crystal & space group & system & method & ¹⁷O hyperfine coupling (A$_{xx}$ + A$_{yy}$ + A$_{zz}$)/3 [MHz] & oxygen-17 anisotropic hyperfine constant b, defined by A∥ = a + 2b [MHz] & oxygen-17 quadrupole coupling constant (QCC) [MHz] & quadrupole asymmetry parameter & Voronoi atomic spin population ρ [electrons] & p-orbital spin population in the atom's PAW sphere [electrons] \\
\hline
α-quartz SiO$_{2}$ & P3$_{2}$21 & N at the O position complexed with H at an interstitial site, charge +1, spin 1/2, about C1 symmetry, nucleus: O with 2 Si at 1.58 to 1.62 Å, 2.77 Å from the atom with the most spin & DFT-HSE06 & -0.17 & -4.01 & -5.53 & 0.29 & 0.020 & 0.018 \\